DFT results

We ran DFT-LDA on the Al₂Ca₄N (110) surface (space group I4₁/amd, #141) (6.8-Å-thick slab) and found that its mean density of states in a window of roughly ±0.2 eV centred on E_F is 0.619 states/eV per atom. When Cu₃FeZr₄ (space group P4/mmm, #123) is calculated with HSE03, the mean density of states in a window of roughly ±0.2 eV centred on E_F is 0.586 states/eV per atom, the spin polarization ratio near the Fermi energy is -14.71 % and the maximum site-projected spin moment is 2.133 Bohr magnetons. We ran AM05 on the In₂Ag₃Au₈ (110) surface (space group Cmmm, #65) (14.0-Å-thick slab) (remark: doubtful) and found that its mean density of states in a window of roughly ±0.2 eV centred on E_F is 0.301 states/eV per atom. We ran HSE on PtFe₈ (space group I4/mmm, #139) and found that its mean density of states in a window of roughly ±0.2 eV centred on E_F is 0.351 states/eV per atom, its spin polarization ratio near the Fermi energy is -44.01 % and its maximum site-projected spin moment is 3.074 Bohr magnetons. When the Ni₄CaGe₆ (001) surface (space group I-42m, #121) (4.4-Å-thick slab) is calculated with r2SCAN+rVV10 (remark: doubtful), the mean density of states in a window of roughly ±0.2 eV centred on E_F is 0.553 states/eV per atom. When the Pd₃Mo (11-20) surface (space group R-3m, #166) (4.1-Å-thick slab) is calculated with HSE, the mean density of states in a window of roughly ±0.2 eV centred on E_F is 0.828 states/eV per atom. We ran GGA-PBEsol on the In₂Nb₅ (100) surface (space group C2/m, #12) (9.9-Å-thick slab) and found that its mean density of states in a window of roughly ±0.2 eV centred on E_F is 0.792 states/eV per atom. When the MoNb₄Ge₃ (101) surface (space group I4/mcm, #140) (11.3-Å-thick slab) is calculated with HSE, the mean density of states in a window of roughly ±0.2 eV centred on E_F is 0.359 states/eV per atom. When the (100) surface of PtSi2 (space group Pnnm) (11.3 Å film) is calculated with HSE, the mean density of states in a window of roughly ±0.2 eV centred on E_F is 0.348 states/eV per atom. We ran r2SCAN+D3(BJ)-ATM+SOC on the In₂Zr₄N (101) surface (space group I4₁/amd, #141) (8.7-Å-thick slab) and found that its mean density of states in a window of roughly ±0.2 eV centred on E_F is 0.846 states/eV per atom. We ran r²SCAN on the Sc₈C₂N₃ (110) surface (space group C2/m, #12) (5.5-Å-thick slab) and found that its mean density of states in a window of roughly ±0.2 eV centred on E_F is 0.827 states/eV per atom. When a (110) film of FeSi (about 14 Å thick) is calculated with GGA-PBEsol, the mean density of states in a window of roughly ±0.2 eV centred on E_F is 0.401 states/eV per atom.